Computed values

LC-ωPBE-D3(BJ)/SMD//B3LYP-D4 run on F⁻ attack on a MoO₂(OH)-OMoO₂OH cluster representing MoO₃ with Mo–O bond rupture in aqueous medium, 1 M etchant, 3 more waters treated explicitly, bond from the metal to the incoming group forms first (remark: this method missed its lab check; the vibrations don't confirm a saddle; includes the metal's uptake of water; the metal may hold too few waters; forms with a further bridge, which can be much lower, were left out) finished: Gibbs free energy change ΔG on going from the separated reactants to the second TS (Mo–O scission) at 25 °C = -1.6 kJ mol⁻¹
LC-ωPBE-D3(BJ)/SMD//B3LYP-D4 run on reaction in which HF, acting with the H₃O⁺ cation, splits the Y–O bond of Y(OH)₂(H₂O)–OSi(OH)₃ (a cluster model of yttrium silicate) in water, microsolvated by 3 additional H2O, c(preassociated etchant) = 1 mol/L, entering ligand first adds to the metal center (remark: this method missed its lab check; in ωB97M-V/SMD it lies below a neighboring minimum, so is no barrier from that side; includes the metal's uptake of water; the metal may hold too few waters; forms with a further bridge, which can be much lower, were left out) finished: Gibbs free energy change from the isolated reactants to the second transition state (involving 2 H transfers) at 25 °C = -143.0 kJ mol⁻¹, free energy at 25 °C of the third activated complex (cleavage of the Y-O bond) with the separated reactants taken as zero = -127.2 kJ mol⁻¹
PBE0-D3(BJ)/SMD//B3LYP-D4 run on the aqueous cleavage of the Ge-Ge bond of Ge(GeH3)2(OH)-GeH3 (a cluster model of germanium) by HF, 3 further explicit waters, etchant at 1 mol/L, direct path with no adduct (remark: this method missed its lab check; in ωB97M-V/SMD it lies below a neighboring minimum, so is no barrier from that side) finished: relative free energy of the second transition structure (H transfer) at 25 °C, with the sum of the isolated reactants set to zero = 125.3 kJ mol⁻¹
PBE0-D3(BJ)/SMD//B3LYP-D4 run on water-induced Si–H scission in SiF₃-H under aqueous conditions, microsolvated by 3 additional waters, in pure water, associative channel (remark: this method missed its lab check; in ωB97M-V/SMD it lies below a neighboring minimum, so is no barrier from that side) finished: relative free energy of the second transition structure (H transfer) at 25 °C, with the sum of the isolated reactants set to zero = 1.4 kJ mol⁻¹
ωB97M-V/C-PCM//B3LYP-D4 run on B–O bond cleavage in B(OH)₂-OSi(OH)₃ (a borosilicate glass cluster model) by HF in aqueous solution, 3 added explicit waters, c(etchant) = 1 mol/L, along the associative path (remark: this method missed its lab check; in ωB97M-V/SMD it lies below a neighboring minimum, so is no barrier from that side) finished: relative free energy of the second transition structure (H transfer) at 25 °C, with the sum of the isolated reactants set to zero = 31.6 kJ mol⁻¹
LC-ωPBE-D3(BJ)/SMD//B3LYP-D4 run on Si(NH₂)₃-N(SiH₃)₂ + H2O reaction in aqueous solution (H₂PO₄⁻-assisted Si–N cleavage, silicon nitride cluster model), 3 added explicit waters, c(etchant) = 1 mol/L, along the associative path (remark: this method missed its lab check; in ωB97M-V/SMD it lies below a neighboring minimum, so is no barrier from that side) finished: relative free energy of the second transition structure (H transfer) at 25 °C, with the sum of the isolated reactants set to zero = 0.2 kJ mol⁻¹
ωB97M-V/C-PCM//B3LYP-D4 run on neutral aqueous hydrolysis of Ga(OH)₂(H₂O)–AsH₂ (a cluster mimicking GaAs) at the Ga–As bond, pure-water hydrolysis, 6 explicit water molecules added (remark: this method missed its lab check; in ωB97M-V/SMD it lies below a neighboring minimum, so is no barrier from that side; includes the metal's uptake of water; the metal may hold too few waters) finished: Gibbs free energy change ΔG on going from the separated reactants to the second TS (Ga–As scission) at 25 °C = 6.7 kJ mol⁻¹
ωB97M-V/C-PCM//B3LYP-D4 run on the aqueous cleavage of the Si-As bond of Si(OH)3-AsH2 (a cluster model of arsenic-doped silicon) by HF2⁻, 3 further explicit waters, etchant at 1 mol/L, associative path (remark: this method missed its lab check; in ωB97M-V/SMD it lies below a neighboring minimum, so is no barrier from that side) finished: Gibbs free energy change ΔG on going from the separated reactants to the second TS (Si–As scission) at 25 °C = 25.3 kJ mol⁻¹, Gibbs energy ΔG of transition state 3 (hydrogen transfer step) with respect to infinitely separated reactants at 25 °C = 3.5 kJ mol⁻¹